First-principles data

- homogeneous gas reaction TaCl5 + SiCl2 → Ta(SiCl3)Cl4 (bond insertion): ωB97X-D3(BJ) separation in the product of the tantalum and chlorine atoms whose bond was cleaved 4.09 Å, residual Ta···Cl Mayer bond order in the product after cleavage of that bond 0.03, new Ta–Si bond length in the product 2.56 Å, MBO of the newly formed Ta–Si bond in the product 0.85, new Si–Cl bond length in the product 2.03 Å, MBO of the newly formed Si–Cl bond in the product 1.24
- gaseous TaCl2(NH2)⁺, doublet, cation of: amidodichlorotantalum: ωB97X-D3(BJ) distance from the tantalum centre to a ligand chlorine atom 2.218 Å, r(Ta-N) 1.902 Å, Cl–Ta–Cl angle 126 degrees, ∠Cl–Ta–N 117 degrees
- transition state for the gas-phase silylation reaction TaCl5 + Si2Cl6 → Ta(SiCl3)Cl4 + SiCl4, singlet-state reaction: ωB97X-D3(BJ) breaking Ta–Cl bond length 2.68 Å, Mayer bond order of the breaking Ta–Cl bond 0.41, length of the breaking Si–Si bond 2.69 Å, MBO(Si–Si) for the bond being broken 0.53, length of the forming Ta–Si bond 3.24 Å, Mayer bond order between the bond-forming Ta and Si atoms 0.20
- first-order saddle point on the gas-phase ligand-exchange pathway from TaCl5 + Al(C2H5)3 to Ta(C2H5)Cl4 + Al(C2H5)2Cl, step 2 of the 2-step singlet mechanism: ωB97X-D3(BJ) tantalum–chlorine distance for the bond that the reaction cleaves 2.70 Å, tantalum-chlorine bond order from Mayer analysis for the bond that the reaction breaks 0.41, aluminum–carbon distance for the bond that the reaction cleaves 2.86 Å, aluminum-carbon bond order from Mayer analysis for the bond that the reaction breaks 0.11, Ta-C bond distance (bond that forms during the reaction) 2.21 Å, Mayer bond order of the Ta–C bond formed in the reaction 0.97
- TaCl4 + HCl abstraction channel of the gas-phase H + TaCl5 reaction: ωB97X-D3(BJ) reacting Ta-Cl bond length in reactant 1 2.27 Å, Mayer bond order (MBO) of the reactive Ta–Cl bond in the first reactant 1.22, q_Hirshfeld(Ta) in the first reactant 0.61 e
- gaseous TaCl2(OMe)⁺, doublet, cation of: dichloro(methoxo)tantalum: ωB97X-D3(BJ) distance from the tantalum centre to a ligand chlorine atom 2.225 Å, r(Ta-O) 1.790 Å, Cl–Ta–Cl angle 123 degrees, ∠Cl–Ta–O 118 degrees
- gaseous TaCl3(OtBu), name: (tert-butoxo)trichlorotantalum: ωB97X-D3(BJ) distance from the tantalum centre to a ligand chlorine atom 2.302 Å, r(Ta-O) 1.843 Å, smallest ∠(Cl–Ta–Cl) 100 degrees, largest ∠Cl–Ta–Cl 128 degrees, minimum Cl-Ta-O angle 102 degrees, largest ∠Cl–Ta–O 130 degrees
- gaseous TaCl3(OMe)⁺, singlet, cation of: trichloro(methoxo)tantalum: ωB97X-D3(BJ) distance from the tantalum centre to a ligand chlorine atom 2.223 Å, r(Ta-O) 1.783 Å, Cl–Ta–Cl angle 110 degrees, ∠Cl–Ta–O 109 degrees
- gaseous TaCl3(OEt)⁺, singlet, cation of: trichloro(ethoxo)tantalum: ωB97X-D3(BJ) distance from the tantalum centre to a ligand chlorine atom 2.225 Å, r(Ta-O) 1.779 Å, Cl–Ta–Cl angle 110 degrees, minimum Cl-Ta-O angle 108 degrees, largest ∠Cl–Ta–O 109 degrees
- gaseous TaCl(OH)⁺, triplet, cation of: chloro(hydroxo)tantalum: ωB97X-D3(BJ) r(Ta-Cl) 2.217 Å, r(Ta-O) 1.809 Å, ∠Cl–Ta–O 126 degrees
- gaseous TaCl(OH)⁻, triplet, anion of: chloro(hydroxo)tantalum: ωB97X-D3(BJ) (remark: a ground state's spin is unsure) r(Ta-Cl) 2.379 Å, r(Ta-O) 1.901 Å, ∠Cl–Ta–O 180 degrees
- gaseous TaCl2(NH2)3: PBE0-D3(BJ) Ta-Cl bond distance, center to ligand 2.350 Å, shortest center-to-ligand Ta-N distance 1.942 Å, max. Ta-N bond length (central atom to ligand) 1.980 Å, IAO partial charge of the central Ta atom 1.58 e, central-atom Ta charge from Bader charge analysis 2.75 e